## single adatom of Mo on W(110) with one quarter of its top-layer sites taken by Mn
r²SCAN+rVV10 results
remark: this method missed its lab check on metal adatoms; the added element's arrangement is assumed
adatom adsorption energy, E_ads = E(slab+atom) − E(slab) − E(atom): -5.082 eV

## zinc-blende InAs (F-43m), Al on In's site, neutral, 1e20 defects/cm³
r²SCAN + T-matrix and Boltzmann transport results
remark: this method missed its lab check; the host's gap nearly or wholly closes in this functional
average phonon-defect scattering rate at 0.5 THz due to the mass difference only: 0.035 ns⁻¹
average phonon-defect scattering rate at 1 THz due to the mass difference only: 0.74 ns⁻¹
average phonon-defect scattering rate at 1.5 THz due to the mass difference only: 7.6 ns⁻¹
average phonon-defect scattering rate at 2 THz due to the mass difference only: 38 ns⁻¹

## polar orthorhombic (Pca21) HfO2 with Al on 3.12% of the cation sites and F on 1.56% of the anion sites, zero stress, one Hf31AlO63F special quasirandom structure (SQS)
r²SCAN+rVV10 results
average Bader charge per Al atom: 2.60 e
average Bader charge per Hf atom: 2.73 e
average Bader charge per O atom: -1.37 e
average Bader charge per F atom: -0.87 e

## amorphous SiO2 with a surface OH density of 4.1 nm⁻², etch step (*O)3SiF + HCOOH(g) → (*O)2SiF(OCHO) + *OH (HCOOH breaking the Si-O back bond), Si site with initial bond lengths Si-F 1.59 Å and Si-O 1.60, 1.61, 1.63 Å, breaking the 1.63 Å bond, 1.45 nm² cell
HSE06-D3(BJ)//r²SCAN+rVV10 with a CCSD(T) cluster correction results
remark: r2SCAN+rVV10 missed its lab check on barriers; one patch of a glass that a learned potential made; one site of one small amorphous model; the reference surface relaxed to a lower form; the surface is metastable, as it has a lower form
energy barrier from the adsorbed reactants to the transition state: 1.36 eV
E(TS) − E(separated reactants): 0.55 eV
backward barrier: 1.40 eV

## clean amorphous HfO2 surface, reaction Hf(CF3COO)2* + CF3COOH(g) → Hf(CF3COO)3* + H* (on O) at a top Hf atom (originally bonded to 5 O), in-plane supercell area: 1.19 nm2
rev-vdW-DF2//r²SCAN+rVV10 results
remark: not checked against measurements; a state may be metastable; one patch of a glass that a learned potential made
ligand-uptake reaction energy: -0.91 eV

## polar orthorhombic (Pca21) HfO2 with Al on 12.5% of the cation sites and compensating vacancies on 3.12% of the O sites, with the dopants filling adjacent cation planes in turn, normal to the polar phase's a axis, stress-free, Hf28Al4O62 cell, single domain, axis 1 the long one and 3 along the polarization as counted from fluorite
DFT-r2SCAN results
remark: not checked against measurements; the polar phase is strongly distorted
stiffness tensor element c44: 88 GPa
stiffness tensor element c55: 40 GPa
stiffness tensor element c66: 90 GPa

## amorphous Al2SiO5, reaction Si-O + H2O → Si-OH + H-O of one molecule with one Si-O bond, lowest found in a search over such bonds
r²SCAN on r²SCAN+rVV10 geometries results
remark: the same calculation in r2SCAN+rVV10 missed its lab check on reaction energies; a learned potential made the glass; the search is unsure in glasses with a metal
E(product) − E(empty glass) − E(free molecule): -0.87 eV

## individual Ta atom on the (0001) surface of Ru
transition-state theory on r²SCAN+rVV10 results
remark: this method missed its lab check on barriers
rate constant k_hop(25 °C) per path, easiest direction: 1100 s⁻¹
rate constant k_hop(100 °C) per path, easiest direction: 79000 s⁻¹
rate constant k_hop(250 °C) per path, easiest direction: 1.1e+07 s⁻¹
rate constant k_hop(400 °C) per path, easiest direction: 1.6e+08 s⁻¹

## gas-phase EI fragmentation CF3CN + e⁻ → [CF3C]⁺ (rearrangement ion) + N + 2e⁻, parent molecule: trifluoroacetonitrile
PBE0-D3(BJ)//ωB97X-D3(BJ) results
reaction threshold energy from thermochemistry at 0 K: 17.54 eV

## silicon incorporated at one Al lattice site 1.1 Å beneath the Al3Ti(110) surface (Al-terminated)
rev-vdW-DF2 results
remark: this method missed its lab check on pure metals
substitutional formation energy E_form (Si supplied by solid silicon, Al removed to solid aluminum): -0.19 eV
segregation energy E_seg with respect to the same type of site at a depth of 4.0 Å (negative if this site is favoured): 0.13 eV

## H interstitial in amorphous In-Zn-O (In:Zn = 5:1), mean over the 4 sites having 1 In and 1 Zn as neighbours
DFT-HSE06 results
remark: a learned potential made the glass; not checked against measurements; in r2SCAN it would probably ionise first at some sites; a larger cell would probably lower r2SCAN's barrier at some sites
lowest barrier for a single H hop between metal atoms, charge state -1: 0.63 eV

## Mo (Im-3m), free-standing 1.26 nm diameter [100] nanowire, 25 atoms per repeat
PBEsol on rescaled r²SCAN geometries results
Fermi-level DOS per atom: 1.06 states/(eV atom)

## charge-compensated Y-doped tetragonal HfO2 (P42/nmc) with Y on 6.25% of cation sites and vacancies on 1.56% of O sites, zero stress, one Hf30Y2O63 special quasirandom structure (SQS)
r²SCAN+rVV10 results
remark: this method missed its lab check; linear only in small fields; functionals disagree widely
one third of the trace of the static dielectric tensor at fixed strain: 58.6
smallest principal component of the clamped static dielectric tensor: 20.0
ε_2^S (static, ε_1^S ≤ ε_2^S ≤ ε_3^S, principal values): 73.6
greatest principal value of the static relative permittivity tensor at zero strain change: 82.2

## reaction Rh(EtCp)(cod)(g) + 39/2 H2(g) → Rh(s) + 15 CH4(g), cod: 1,5-cyclooctadiene
CCSD(T) with measured sublimation enthalpies results
ΔH_r at 298 K: -13.24 eV

## amorphous form of InGaZnO4, O atom (bonded to 1 In, 1 Ga and 1 Zn; 3.89 Å from the defect) at interstitial H (charge -1; as H on metal; nearest metals Zn at 1.6 Å, Zn at 1.8 Å, In at 2.7 Å, In at 2.7 Å and Zn at 3.2 Å)
DFT-r2SCAN results
remark: such values missed their lab check; a learned potential made the glass; usually not the lowest form at this charge; includes a lasting rearrangement of the glass
¹⁷O QCC (C_Q): 3.48 MHz
η (EFG): 0.65

## antiphase boundary on (1 1 0) with displacement vector 1/2[1 -1 0] in L12 Al3Li
DFT-r2SCAN results
remark: not checked against measurements
APB formation energy per unit area: 0.140 J m-2

## one H substituting for O in amorphous In-Ga-Zn oxide (In:Ga:Zn = 1:3:6), site-averaged
r²SCAN + transition-state theory results
remark: a learned potential made the glass; not checked against measurements
log₁₀ Γ (Γ in s⁻¹), minimum-barrier hop from metal-bonded H to hydroxyl, charge +1, T = 100 °C: -1.6
log₁₀ Γ (Γ in s⁻¹), minimum-barrier hop from metal-bonded H to hydroxyl, charge +1, T = 250 °C: 2.5
log₁₀ Γ (Γ in s⁻¹), minimum-barrier hop from metal-bonded H to hydroxyl, charge +1, T = 400 °C: 4.9

## an isolated pair of neutral P and Os atoms, lowest electronic state found, spin-unrestricted
scalar-relativistic r²SCAN results
expectation value of S² at a separation of 2 Å: 0.85

## TiN (#225), unsupported (110) film with a thickness of 1.2 nm, made, 8-atomic-layer-thick film
DFT-r2SCAN results
optimized spacing between layers 1 and 2, counted from the top surface: 1.327 Å
optimized spacing between layers 2 and 3, counted from the top surface: 1.578 Å
optimized spacing between layers 3 and 4, counted from the top surface: 1.494 Å

## sapphire (Al2O3), N_i
DFT-r2SCAN results
nearest-neighbour distance d_NN of N (neighbour: O), charge +3: 1.44 Å
nearest-neighbour distance d_NN of N (neighbour: O), charge +1: 1.27 Å

## Mg–Ba pair (neutral atoms, isolated), b = 0 trajectory on the lowest electronic state found, as a function of relative translational energy
scalar-relativistic r²SCAN results
remark: not checked against measurements
r_min at 1000 eV: 0.540 Å
r_min at 3000 eV: 0.3621 Å

## thermal ALD of Ir on Ir(111) from Ir(acac)3, then O3, doses: 10 Pa for 2 s then 100 Pa for 10 s, with 5 s purges, acac: acetylacetonate
a mean-field microkinetic model on optB88-vdW//rev-vdW-DF2 (worse than guessing on published processes) results
remark: this model missed its lab check; the model has no sink for the precursor's carbon, so any that stays limits growth; saturation is unsure, as dense layers rebuild the surface; etching; that may be false, as this functional puts deposition too far uphill; the outcome rests on a by-product's vapour pressure, which is very unsure; etching may be this functional's error
net areal density of Ir atoms added per cycle at 400 °C: -1.4 atoms/nm²

## gaseous As(tBu)Cl2
PBE0-D3(BJ) results
As-C internuclear separation (center-ligand): 1.994 Å
As-Cl internuclear separation (center-ligand): 2.186 Å
IAO partial charge of the central As atom: 0.69 e
q(As) of the central atom from Bader analysis: 1.15 e

## near-interface oxygen vacancy in a-HfO2/a-InGa3Zn2O8, 5.5 Å into the amorphous HfO2 from interface 2, total charge +2, reaction: H in the O vacancy + H on a nearby anion → the vacancy + H2
DFT-HSE06 results
remark: one path at one site in one model; not checked against measurements
forward barrier height: 1.79 eV
backward barrier: 0.06 eV
reaction energy: 1.73 eV

## fivefold site of GaF3(01-12), top Ga atom (originally bonded to 5 F) carrying 1 NH3, in-plane supercell area: 2.01 nm2
r²SCAN+rVV10 results
atomic charge of Ga from Bader analysis: 2.17 e
total ligand charge by Bader partitioning: 0.20 e
outward relaxation of the Ga atom: 0.24 Å
d_min(Ga–surface): 1.90 Å
remaining back-bond count of the Ga atom to the surface: 5

## amorphous Ta2O5 with 4.7 OH/nm², reaction O-[C3H9Si]* + Hf(NMe2)4 → O-Hf(NMe2)3* + [C3H9Si]NMe2 (Hf(NMe2)4 = tetrakis(dimethylamido)hafnium) at a full inhibitor layer of (dimethylamino)trimethylsilane (bound by SiMe3(NMe2) + H* → SiC3H9* + C2H7N; 3.9 per nm²), less one molecule per cell,, 1.27 nm² surface unit cell, gas-phase pressure of 10 Pa
transition-state theory on rev-vdW-DF2//r²SCAN+rVV10 results
remark: not checked against measurements; from a constrained structure, not a true saddle; one patch of a glass that a learned potential made; the slab has a lower form; with estimated vibrations
log10 of net reaction events per site per second at 150 °C, disregarding competing reactions: -25.1
log10 of net reaction events per site per second at 250 °C, disregarding competing reactions: -21.4
log10 of net reaction events per site per second at 350 °C, disregarding competing reactions: -18.8

## reaction Al(N(CH3)2)2(Cp)* → Al(N(CH3)2)2* + (Cp)* on Al-terminated γ-TiAl(110)
rev-vdW-DF2 results
breaking Al-C bond distance at the TS: 2.58 Å
modulus of the imaginary harmonic frequency of the transition structure on a rigid slab: 79 cm⁻¹
Q_ads^TS (Bader, net): -1.31 e
zero-point energy correction to the forward activation energy: -0.05 eV

## bare Cu(100), ordered monolayer of the alkyne C20H38 (R-C≡CH → RCC* + ½ H2, R = octadecyl), 3.94 molecules per nm², 1 per cell
BEEF-vdW on rev-vdW-DF2 geometries results
remark: this kind of calculation missed its lab check; such changes were mostly too negative
work function shift ΔΦ on coating: -1.43 eV

## an isolated pair of neutral Zn and Kr atoms, lowest electronic state found, relative to the separate atoms
scalar-relativistic CCSD(T) results
remark: not checked against measurements
interaction energy at a separation of 1.4 Å: 24.07 eV
interaction energy at a separation of 1.5 Å: 16.64 eV
interaction energy at a separation of 1.6 Å: 11.66 eV
interaction energy at a separation of 1.8 Å: 6.002 eV
interaction energy at a separation of 2 Å: 3.302 eV
interaction energy at a separation of 2.2 Å: 1.910 eV

## first transition state in the aqueous oxidation of the Si-C bond of Si(OH)3-CH3 (a cluster model of a low-k organosilicate) by H2SO5, 3 further explicit waters, etchant at 1 mol/L, its parts already together, multistep oxidation; at this point: Si-O forms and 2 H transfers
B3LYP-D4/C-PCM results
Si–C distance to the leaving group: 1.852 Å
imag. freq. (abs. value): 392 cm⁻¹
bond-forming Si–O distance: 2.067 Å
forming bond–leaving group bond angle: 86 deg

## gas-phase dissociation HfCp(NH2)2 → HfCp(NH2) + NH2
ωB97M-V//ωB97X-D3(BJ) results
remark: not checked against measurements; spin-contaminated
BDE at 0 K: 4.34 eV

## La7Ni16 (I-42m), r2SCAN structure
r²SCAN + Boltzmann transport with a constant mean free path results
remark: this method missed its lab check
295 K ordinary Hall coeff. (low field, B along a, − for electrons, + for holes): 3.93 ×10⁻¹⁰ m³/C
normal Hall coefficient at 295 K in a weak magnetic field parallel to c (negative for n-type conduction): 2.26 ×10⁻¹⁰ m³/C
295 K ordinary Hall coeff. (low field, avg. over directions, − for electrons, + for holes): 3.37 ×10⁻¹⁰ m³/C